Computed values

## RhPd, slab cut parallel to the (110) plane, parent-cubic {100} orientation, thickness of about 8 Å, with replacement of the outermost palladium by silver
DFT (PBEsol) results
density of states within about 0.2 eV of the Fermi level: 1.673 states/eV per atom

## GeCrTe3, isolated sheet
DFT (PBE) results
electron affinity: 4.58 eV

## cesium aluminate (Fd-3m), neutral Cs-site vacancy (VCs), cell size N_atoms = 32
DFT-LDA results
remark: doubtful
net spin moment of the cell: 0.127 μB
largest spin moment on one atom: 0.011 μB

## ScInGa2O6 (R3)
DFT (PBEsol) results
mean electronic relative permittivity: 4.641

## Al5InAs5P (Cm)
MACE-MPA-0+D3(BJ) (machine-learned potential) results
bulk modulus: 87 GPa

## spinel Zn2SnO4 (Fd-3m)
DFT (PBE) results
volume: 12.1 Å³/atom

## In2NSb (R3m)
DFT (PBEsol) results
volume: 23.5 Å³/atom

## ZnPS3 (C2/m), sheet, 1 layer
PBE+D3(BJ) results
mean distance to the nearest neighbour: 2.145 Å
height between the outermost atoms: 3.226 Å
lattice constant a: 5.934 Å